Task: estimate the r2SCAN result for tetragonal V₂W₂IrPt₃ in I4̄m2, No. 119.
Answer: V/N 15 Å³ per atom

Q: What does r2SCAN give for hexagonal CsTh₆Al₉Si₇As₂ in P6̄m2, No. 187?
A: The V/N is 23 Å³ per atom.

Task: estimate the r2SCAN result for a neutral nitrogen vacancy defect (Vac_N) in trigonal MnScHf₃N₅ in P3m1, No. 156.
Answer: ΔM_tot per vacancy 0.64 Bohr magnetons

Q: What does r2SCAN give for La5Nd2O10 in P63/mmc (remark: 4f levels left out)?
A: The calculated smallest direct gap is 1.55 eV.

Task: estimate the r²SCAN+rVV10 result for cubic Co₃Bi₂S₂ in I2₁3, No. 199.
Answer: V/N 17 Å³ per atom

Task: estimate the HSE06 result for monoclinic LiAlSi₂N₄ in Pc, No. 7.
Answer: calculated smallest direct gap 6.35 eV

Task: estimate the r2SCAN result for orthorhombic Ba₂Si₅N₈ in Pmn2₁, No. 31.
Answer: B0 174 GPa

Q: What does r2SCAN give for an orthorhombic ReAlGe(001) slab in Cmcm, No. 63 (remark: on (001), next to Re)?
A: The r2SCAN dissociative adsorption energy of H₂ (adjacent fragments) is -1.55 eV.

Q: What does HSE06 without dispersion (on r²SCAN+D3's structures) give for rhombohedral Ga₂TeSe in R3m, No. 160 (scheme: MBD-FI, parts: layers)?
A: The HSE06 exfoliation energy without dispersion correction is -1.2 meV/Å^2.

Task: estimate the r2SCAN result for Ag4TiNb3O12 in R3c.
Answer: E_f -2.0 eV atom⁻¹

Task: estimate the HISS result for monoclinic LiCaYMg₃N₄ in Pc, No. 7.
Answer: calculated bandgap energy Eg from HISS 3.96 eV and calculated Eg^dir − Eg (HISS) 0.00 eV

Q: What does r2SCAN give for monoclinic CaHf₄N₆ in C2, No. 5?
A: The E_f is -1.8 eV atom⁻¹.